Ti-Ni-Ga compound Ti2Ni2Ga in P4/mbm, #127, neutral Ti-on-Ga antisite defect, supercell size: 30 atoms by r²SCAN => average outward displacement of the defect's nearest neighbors 0.020 Å, maximum host-atom displacement 0.092 Å
Ti-W compound Ti2W5 in R-3m, #166 by HSE => electronic DOS in a window of about ±0.4 eV centered on the Fermi energy 0.672 states/eV per atom, GH 91.35 GPa, Young's modulus E in the Hill approximation 245.0 GPa, C11 368.8 GPa, C12 212.2 GPa, C13 179.7 GPa
vanadium molybdenum germanide V2MoGe6 in C222, #21, (0 0 1) facet, t_film = 6.6 Å by r²SCAN => net spin moment 0.5 Bohr magnetons per atom
BaSrPt2Ga2 in P-3m1, (11-20) surface, 4.4 Å film by r²SCAN => average nearest-neighbor distance 2.706 Å, distance between the top and bottom atomic planes of the slab 2.943 Å, minimum atomic pair distance r_min 2.456 Å
Zn2CdS3 in Cmc21, (110) surface, 5.8 Å film by Stillinger-Weber (force field) => surface energy per unit area 1.1 J m-2
Y4N2STe2 in C2/m, #12 by r²SCAN => computed band-gap energy 1.2 eV
NiAs-type MgSe, neutral Se interstitial, supercell size: 36 atoms by HSE => computed maximum gap around the Fermi energy 3.233 eV, computed gap between the highest occupied and lowest unoccupied levels 3.233 eV; vs observed: undoped MgSe (zinc blende, F-43m): band gap = 4.05 eV (300 K)
silver cadmium aluminum sulfide AgCd2AlS4 in I-42m, #121, (1 0 0) facet, t_film = 14.3 Å by HSE => computed minimum direct energy gap 2.323 eV
PbSnSSe in Cm, #8, As incorporated on the Se sublattice (next to 2 Pb and 3 Sn), site fraction 1/6 by HSE (remark: doubtful: it includes the strain energy of another functional's geometry) => substitutional energy 1.7 eV
AlB3N3As in Pm, #6, S incorporated on the N sublattice (site 3 of 3), site fraction 1/12 by r²SCAN => a 5.064 Å, unit cell dimension b 2.762 Å, lattice parameter c 6.090 Å, doped-site bond distance d_avg, averaged over the 3 nearest neighbours 1.827 Å, change in average atomic volume 3.246 %
Rh-Pt compound Rh3Pt in I4/mmm, #139 by HSEsol => electronic DOS in a window of about ±0.4 eV centered on the Fermi energy 1.007 states/eV per atom
calcium iridium phosphide CaIrP in P213, #198, (0 0 1) facet, t_film = 9.2 Å by r²SCAN => surface energy per unit area 1.5 J m-2